DFT results

## amorphous SiO2 with 2.1 OSiMe3/nm² and 2.1 OH/nm², recoil ejection of Si(CH3)3 from the surface, single trajectory, recoil energy 11.59 eV, whole Si(CH3)3 group kicked along the outward surface normal, 1 Si–O bond to the surface, group's Si atom 2.09 Å below the topmost atom, 1.45 nm² cell, 0 K
r2SCAN molecular dynamics results
remark: a learned potential made the glass
local moment μ(Si(CH3)3) (within atomic spheres, t = 104.8 fs): 0.00 μ_B
local moment μ(Si(CH3)3) (within atomic spheres, t = 133.3 fs): 0.19 μ_B